Computed values

Q: What does DFT-r2SCAN give for PuGe2 [C2/c]?
A: The net magnetic moment μ is 0.00 μ_B/atom.

Q: What does rev-vdW-DF2 give for MnI3 [P63/mcm] (spins up-down-up-down)?
A: The net magnetic moment μ is 0.00 μ_B/atom.

Q: What does DFT-r2SCAN give for nickel oxide (NiO) [R-3m] (uniaxially strained by +0.75% along [1-100])?
A: The net magnetic moment μ is 0.00 μ_B/atom.

Q: What does DFT (LDA) give for Fe5Pb [Cmmm]?
A: The net magnetic moment μ is 2.08 μ_B/atom.

Q: What does DFT (LDA) give for HfTi2Cr2N5 [R3m] (-3.6% (10-10) biaxial strain)?
A: The net magnetic moment μ is 0.39 μ_B/atom.

Task: estimate the DFT-HSE06 result for Na2ScCrSe4 [P2/m] (uud spin arrangement).
Answer: net magnetic moment μ 0.12 μ_B/atom

Task: estimate the DFT-PBEsol result for Mn6ZnSn [Pm] (pressure: 8 GPa).
Answer: net magnetic moment μ 0.02 μ_B/atom

Task: estimate the DFT-PBEsol result for FeW3 [Fm-3m].
Answer: net magnetic moment μ 0.46 μ_B/atom

Q: What does AM05+U give for Sr2CrSbO6 [C2/m] (120° spin spiral)?
A: The net magnetic moment μ is 0.00 μ_B/atom.

Task: estimate the Hartree-Fock result for C10H12Br2CuN4O2 [P-1] (pressure: 1 GPa).
Answer: net magnetic moment μ 0.03 μ_B/atom

Q: What does HSE03 give for TaMnIrNi [Pmmm]?
A: The net magnetic moment μ is 0.71 μ_B/atom.

Task: estimate the DFT-PBEsol result for Ir3Fe3Cu2 [Cmmm] (-2.4% (001) biaxial strain).
Answer: net magnetic moment μ 1.10 μ_B/atom

Q: What does DFT (LDA) give for La2CrIr3P4 [P-4m2]?
A: The net magnetic moment μ is 0.24 μ_B/atom.

Q: What does MS-PBEl give for W2ReTe4Se2 [P3m1] (remark: doubtful)?
A: The net magnetic moment μ is 0.02 μ_B/atom.

Task: estimate the DFT-PBEsol result for NbCrPt6 [P-6m2] (remark: doubtful: two programs disagree under PBEsol).
Answer: net magnetic moment μ 0.38 μ_B/atom

Task: estimate the DFT-HSE06 result for Mn6C2O [P4_2/mnm].
Answer: net magnetic moment μ 2.23 μ_B/atom